DFT results

Formula, Space group, Functional, Result
triclinic KYHP3O10, P-1, DFT-r2SCAN, electric field gradient Vzz at H 2.28 ×10²¹ V/m²; EFG asymmetry parameter η at the H site 0.14; size of the H NMR quadrupolar coupling CQ 0.157 MHz; highest H NQR frequency 0.123 MHz
monoclinic Rb2KTlF6, P2_1/c, DFT-r2SCAN, electric field gradient Vzz at Rb -2.36 ×10²¹ V/m²; EFG asymmetry parameter η at the Rb site 0.08; size of the Rb NMR quadrupolar coupling CQ 7.63 MHz; highest Rb NQR frequency 3.82 MHz; electric field gradient Vzz at K -0.41 ×10²¹ V/m²; EFG asymmetry parameter η at the K site 0.74